Crystal & Space group & Case & Theory & Remark & Result \\
\hline
D019 WIr3 & P63/mmc & Zr substituting for W, 1 in 6 & BLYP & - & density of states within about 0.4 eV of the Fermi level 0.523 states/eV per atom \\
In$_{6}$AuNiPt$_{4}$La$_{6}$ & P$\bar{6}$2m & - & DFT (PBEsol) & - & density of states within about 0.4 eV of the Fermi level 0.644 states/eV per atom; highest zone-centre vibration of the computed cell 193.0 cm⁻¹; energy of mixing from La3Pt2NiIn3 and La3Pt2AuIn3 in the P-62m structure -1.233 meV/atom \\
ZnRh$_{3}$ & R$\bar{3}$m & Au at the Zn position (site 2 of 2), 1 out of 9 & r²SCAN+SOC & - & density of states within about 0.4 eV of the Fermi level 1.127 states/eV per atom \\
Pt2PdCu3 & P4/mmm & neutral Cu vacancy (next to 4 Cu, 4 Pd and 4 Pt), 54-atom cell & hybrid DFT (HSE06) & - & density of states within about 0.4 eV of the Fermi level 0.482 states/eV per atom \\
ZnSc$_{3}$Ca$_{3}$S$_{8}$ & R$\bar{3}$m & Te at the S position (6-fold site), 1 out of 16 & r²SCAN+SOC & - & density of states within about 0.4 eV of the Fermi level 0.230 states/eV per atom \\
Nb$_{4}$Ta$_{3}$CN$_{6}$ & P3m1 & As at the N position (site 1 of 6), doped with 16.7% arsenic & WC & - & density of states within about 0.4 eV of the Fermi level 0.298 states/eV per atom \\
CuKFCl$_{2}$ & I4/mcm & - & DFT (r2SCAN) & - & density of states within about 0.4 eV of the Fermi level 0.239 states/eV per atom \\
NbTi$_{4}$ZrN$_{6}$ & P3m1 & neutral Zr antisite on the Ti site (site 1 of 4), simulation box of 48 atoms & r²SCAN+D3(BJ) & doubtful: the cells may differ in a second way, such as a distortion that only some of them made, so their differences needn't come from the stated change & density of states within about 0.4 eV of the Fermi level 0.382 states/eV per atom \\
MoSi2-type PdTi$_{2}$ & I4/mmm & vanadium at the Pd position, 1 out of 9 & r²SCAN+D3(BJ)-ATM & - & density of states within about 0.4 eV of the Fermi level 0.758 states/eV per atom; spin polarisation near the Fermi level -6.10 %; net spin moment of the cell 3.556 μB; largest spin moment on one atom 2.299 μB \\
CuSbAs$_{2}$ & I$\bar{4}$2d & - & DFT (PBEsol) & - & density of states within about 0.4 eV of the Fermi level 0.256 states/eV per atom \\
Pt$_{5}$S$_{5}$Se$_{4}$Te & P3m1 & neutral S-site vacancy (site 5 of 5), simulation box of 45 atoms & rVV10 & - & density of states within about 0.4 eV of the Fermi level 0.317 states/eV per atom \\
AlTi$_{2}$LaO$_{6}$ & Pmc2$_{1}$ & neutral O-site vacancy (site 1 of 4), simulation box of 40 atoms & DFT (PBEsol) & - & density of states within about 0.4 eV of the Fermi level 0.494 states/eV per atom \\